First-principles data

When InGaAl4P2Sb4 (Cm) is calculated with r2SCAN meta-GGA, the longitudinal acoustic velocity (polycrystalline average) is 5.024 km/s, the transverse elastic wave velocity in the polycrystal is 2.875 km/s and the Debye temperature (elastic) is 317.2 K.

We ran PET-MAD-S 1.6 (machine-learned potential) on Ta₄SiSe₈ (F4̄3m) and found that its longitudinal acoustic velocity (polycrystalline average) is 3.764 km/s, its transverse elastic wave velocity in the polycrystal is 1.958 km/s and its Debye temperature (elastic) is 234.3 K.

When Ga₂AlB₂P₅ (Cm) is calculated with PET-OMat-S (machine-learned potential), the longitudinal acoustic velocity (polycrystalline average) is 7.539 km/s, the transverse elastic wave velocity in the polycrystal is 4.500 km/s and the Debye temperature (elastic) is 579.1 K.

When Al3AsP2 (Cc) is calculated with MACE-MPA-0 (machine-learned potential), the longitudinal acoustic velocity (polycrystalline average) is 7.324 km/s, the transverse elastic wave velocity in the polycrystal is 3.893 km/s and the Debye temperature (elastic) is 465.8 K.